Calculated properties

When Eu1 Hf1 S3 (space group Pnma) is calculated with DFT-r2SCAN, the cell volume per atom is 22.6 Å³/atom.
When Hf2Nb2SeS3Te4 (space group P1) is calculated with r²SCAN+D3(BJ), the cell volume per atom is 25.2 Å³/atom.
When O6 Pb2 Sn1 Zr1 (space group R3) is calculated with DFT-PBEsol, the cell volume per atom is 13.9 Å³/atom.
When Cs1 K1 Na2 Se1 Te1 (space group Pm) is calculated with MACE-MPA-0 (machine-learned potential), the cell volume per atom is 35.3 Å³/atom.
When Ni2 Si2 Ta1 (space group Fmmm) is calculated with DFT-HSE06, the cell volume per atom is 12.6 Å³/atom.
When Ru5 Sc4 Zr1 (space group P4/mmm) is calculated with DFT-PBEsol, the cell volume per atom is 16.1 Å³/atom.
When Cl1 Co1 H1 O1 (space group P63mc) is calculated with DFT-HSE06, the cell volume per atom is 13.0 Å³/atom.
When Br6 Co1 Cs2 Sc1 (space group P-3m1) is calculated with DFT-r2SCAN, the cell volume per atom is 32.0 Å³/atom.